Simulation summary

Ti2In5 [P4/mbm] by r²SCAN -> net magnetic moment μ 0.0 μB per atom
orthorhombic NiIr (210) surface [#62] by r²SCAN -> workfunction 5.2 eV
orthorhombic Mg4Ta5C8 [#71] by r²SCAN (remark: the magnetic order is undecided) -> net magnetic moment μ 0.0 μB per atom
orthorhombic Ac4Ni3Ir [#25] by r²SCAN -> net magnetic moment μ 0.0 μB per atom
trigonal Er5Rh2B8 [#164] by r²SCAN -> E_form -0.6 eV atom⁻¹
tetragonal Zn2Ge3As2Te [#115] by r²SCAN+rVV10 -> E_form -0.2 eV atom⁻¹
cubic Bi12GaO20 [#197] by r²SCAN -> bulk modulus 60 GPa
orthorhombic ordered SnTe0.25Se0.75 [#36] by r²SCAN+rVV10 -> volumetric mass density 6.07 g/cm^3, formation energy with respect to competing phases 15 meV atom⁻¹, E_coh per atom 3.45 eV atom⁻¹